r²SCAN-L predicts that AgScPt₂Ga₂ [P3̄m1, #164] has a DOS near EF (about ±0.2 eV) of 0.384 states/eV per atom.
r²SCAN+rVV10 gives Co₅CuAl₄ [P4/mmm, #123] (at 10 GPa) a DOS near EF (about ±0.2 eV) of 0.517 states/eV per atom, a spin polarization around the Fermi energy of -53.28 % and a highest spin magnetic moment among all atomic sites of 0.876 Bohr magnetons.
hybrid DFT (HSE06) gives Pt₂NiSi₃ [R3m, #160] (-3% (112̄0) biaxial strain) a DOS near EF (about ±0.2 eV) of 0.315 states/eV per atom, a total energy per atom referenced to zero strain of 15.18 meV/atom and a mean in-plane normal stress in the tension-positive convention of -4.986 GPa.
SOGGA gives BaCaPt [P4/nmm, #129] (remark: doubtful) a DOS near EF (about ±0.2 eV) of 0.536 states/eV per atom.
DFT-LDA gives YPd₅Se [P4/mmm, #123] (under uniaxial strain of +3% in the [001] direction) a DOS near EF (about ±0.2 eV) of 0.466 states/eV per atom.
DFT (PBEsol) predicts that Ca₂MnBiO₆ [C2/m, #12] (under uniaxial strain of -2.4% in the [010] direction, other dimensions fixed) has a DOS near EF (about ±0.2 eV) of 0.295 states/eV per atom, a spin polarization around the Fermi energy of 30.15 %, a highest spin magnetic moment among all atomic sites of 2.605 Bohr magnetons, a total energy per atom referenced to zero strain of 5.667 meV/atom and a uniaxial tensile stress (negative in compression) of -5.899 GPa.
hybrid DFT (HSE06) predicts that IrRhZnGa [F4̄3m, #216] has a DOS near EF (about ±0.2 eV) of 0.194 states/eV per atom and an average band velocity magnitude at EF of 11.47 10⁵ m/s.
DFT (r2SCAN) predicts that NbMo8 [I4/mmm] (+1% biaxial strain in the (001) plane, other dimensions held) has a DOS near EF (about ±0.2 eV) of 0.534 states/eV per atom, a total energy per atom referenced to zero strain of 6.132 meV/atom and a mean in-plane normal stress in the tension-positive convention of 5.963 GPa.
SCAN predicts that Pt₅Sn₂ [P4/mmm, #123] has a DOS near EF (about ±0.2 eV) of 0.197 states/eV per atom.
hybrid DFT (HSE06) gives AgInPb₅ [P4/mmm, #123] a DOS near EF (about ±0.2 eV) of 0.354 states/eV per atom.
DFT (PBEsol) gives TaAgGa₂ [P4/mmm, #123] (keeping the TaCuGa₂ lattice) a DOS near EF (about ±0.2 eV) of 0.238 states/eV per atom, an average band velocity magnitude at EF of 7.343 10⁵ m/s, an arithmetic mean of the Voigt and Reuss shear moduli of 86.70 GPa, an aggregate Young's modulus Y (VRH) of 230.8 GPa, a second-order elastic constant C11 of 319.9 GPa and a second-order elastic constant C12 of 222.8 GPa.
optB86b-vdW gives Sc₂ZrPd [P4/mmm, #123] ((001) biaxial strain, ε∥ = +1%, ε⊥ = 0) a DOS near EF (about ±0.2 eV) of 1.165 states/eV per atom and an average band velocity magnitude at EF of 2.904 10⁵ m/s.